Calculated properties

Task: estimate the OFR2 result for tetragonal Co2HfSi2 in I4/mmm.
Answer: density of electronic states g(E) within roughly 0.4 eV on either side of the Fermi level 0.530 states/eV per atom